Calculated properties

Crystal	Symmetry	Case	Theory	Remark	Binding energy of one added Ni atom [eV]
orthorhombic Fe₆GaB₂	Immm, orthorhombic	Niᵢ defect	r²SCAN	with the framework broken	-1.51